Calculated properties

Calculations on a neutral Ge interstitial in GeC (space group P-6m2) (36-atom cell, Ge-rich) with DFT (LDA) (remark: doubtful: it includes the strain energy of another functional's geometry) yield a formation energy of 6.43 eV.
With PET-MAD-S 1.6 (machine-learned potential), we obtain for a neutral Bi-on-Nb antisite in Nb6BiSb (space group Pm-3) (32-atom cell, from the pure elements) a formation energy of 2.86 eV.
With PET-OMAD-S (machine-learned potential), we obtain for a neutral N-site vacancy (VN) (next to 2 Hf and 4 Ti) in ordered Hf1.5Ti0.5CN (space group P4mm, no. 99) (32-atom supercell, referenced to the pure elements) a formation energy of 3.16 eV.
With PET-OMAD-S (machine-learned potential), we obtain for a neutral Si-site vacancy (VSi) in B20 RuSi (32-site supercell, μ_Si at the Si-rich limit) a formation energy of 3.18 eV.